Computed values

Calculations on a zinc substitutional on aluminum (Zn_Al) in AlSb with DFT-HSE06 yield a distance from the Zn atom to its nearest neighbour, Sb (charge 0) of 2.62 Å, a displacement of the Zn atom from the lattice site (charge 0) of 0.01 Å, a distance from the Zn atom to its nearest neighbour, Sb (charge -1) of 2.63 Å and a displacement of the Zn atom from the lattice site (charge -1) of 0.01 Å.